With r2SCAN with semicore states, we obtain for a Zn atom (bonded to 4 O at 1.89 to 2.02 Å) in amorphous In-Zn oxide (In:Zn = 2:1) (defect-free, quenched sample 3) (remark: such values missed their lab check; a learned potential made the glass) a ⁶⁷Zn NMR quadrupolar coupling parameter C_Q of 27.0 MHz. Calculations on WSe2 (2H polytype, P63/mmc) containing 6.7×10²⁰ C atoms per cm³ on 2.08% of its Se lattice sites (layered bulk, periodic dopants (q = 0), undoped r2SCAN+rVV10 cell, w/o SOC) with LAK on r2SCAN+rVV10 geometries (remark: not checked against measurements; the valence band edge is ill-defined) yield an energy of the lowest VBM-derived level in the doped crystal relative to the undoped VBM of -0.202 eV, a spectral weight carried by the lowest component of the split valence band maximum of 71 %, an energy shift upon doping of the second-lowest component of the split valence band maximum of 0.597 eV and a SW of the 2nd-lowest VBM sublevel of 23 %. Calculations on the reaction Ca-O + HF → Ca-F + H-O of one molecule with one Ca-O bond in amorphous CaMgSi2O6 (at one 2.36 Å bond picked as typical, with the attacked Ca bonded to 6 O, and the leaving O to 1 Si, 1 Mg and 1 Ca at angles of 104° and 129° to the bond) with PBE0-D3(BJ) on r2SCAN+rVV10 geometries (remark: the same calculation in r2SCAN+rVV10 missed its lab check on reaction energies; a learned potential made the glass; other bonds change too; the search is unsure in glasses with a metal; the attacked bond doesn't fully break) yield a ΔE_rxn (vs. free molecule + empty glass, negative = favourable) of -0.05 eV. With collision theory for hard spheres 5 Å across, we obtain for the gas-phase protolysis of the antimony complex Sb(N(CH3)2)3 by HCOOH to give Sb(N(CH3)2)2(HCOO) + HN(CH3)2 (remark: not checked against measurements; no saddle was found, and the real rate may be far lower) a log10 of an upper limit on the rate constant (cm³ molecule⁻¹ s⁻¹) at 100 °C in the high-pressure limit of -9.5, a log10 of an upper limit on the rate constant (cm³ molecule⁻¹ s⁻¹) at 200 °C in the high-pressure limit of -9.4, a log10 of an upper limit on the rate constant (cm³ molecule⁻¹ s⁻¹) at 300 °C in the high-pressure limit of -9.4 and a log10 of an upper limit on the rate constant (cm³ molecule⁻¹ s⁻¹) at 400 °C in the high-pressure limit of -9.3.